DFT results

[HSE06 + spin-orbit coupling] Ag3P11 (#8): intrinsic Seebeck coefficient at 900 K = 153 uV/K